Simulation summary

* Sn5MgTe6 (C2/m, #12): HSE theoretical max. energy gap near EF 0.458 eV, theoretical energy of the lowest unoccupied state relative to the highest occupied state 0.458 eV
* ordered BaCaZn0.5Cd0.5 (Pm, #6): HSE theoretical bandgap 0.00 eV
* IrZrHf2N (Cmcm, #63), substitutional lead on the iridium site (Pb_Ir), 1 in 6: GGA-PBEsol mean density of states in a window of roughly ±0.4 eV centred on EF 0.571 states/eV per atom
* LiNaSeO4 (I-4, #82), (100) surface plane, 7.9 Å film: SevenNet-0 (machine-learned potential) surface formation energy 0.34 J m-2
* CoMoVTi (P4mm, #99), (110) surface plane, 6.4 Å film: HSE (remark: doubtful: it includes the strain energy of another functional's geometry) surface formation energy 2.64 J m-2
* Sn4Fe4Os3RuZr4 (P-43m, #215): HISS volume per atom 15.7 Å³/atom
* NaSr2LaS4 (P2/m), neutral Sr vacancy (site 2 of 2), 32-atom cell, from the pure elements: r²SCAN E_form 7.85 eV
* InScKCsO4 (P-1, #2): GGA-PBEsol volume per atom 15.3 Å³/atom